crystal	case	functional	remark	E(heaped or upright) − E(flat-lying) [eV]
Mn_2 on bare Si(100)-p(2×2) with tilted (buckled) dimers	before reaction with the surface	r2SCAN+rVV10	this method missed its lab check; may include a change of the surface itself; an atom lies within the surface	0.80